DFT results

Crystal	System	Method	Remark	ΔE_B(O 1s, initial state) with respect to the pristine-film O average [eV]	Initial-state O 1s core-level binding energy shift relative to the same atom in the defect-free structure [eV]
amorphous InGaZnO4 (cooled at 270 K/ps)	O atom (of a hydroxyl; neighbours Ga at 1.85 Å (which has 4 O), Ga at 1.99 Å (5 O); H at 0.982 Å; 0.98 Å from the defect) at interstitial H (charge +1; as a hydroxyl; nearest metals Ga at 2.3 Å, Zn at 2.5 Å, Zn at 2.6 Å, Ga at 2.6 Å and Zn at 2.8 Å)	r2SCAN	not checked against measurements; a learned potential made the glass; includes a lasting rearrangement of the glass; without the cell's charged background, about 0.2 eV higher per unit of positive charge; with the core hole its sign may differ	0.69	1.08